formula; symmetry; case; theory; remark; work function [eV]
TaAsP; C2/m; (100) surface, 4.0 Å film; r2SCAN meta-GGA; -; 5.33
ZrSi; -; film with its surfaces parallel to the (010) planes, about 10 Å thick, with Hf for the outermost Zr; GGA-PBE; doubtful; 3.54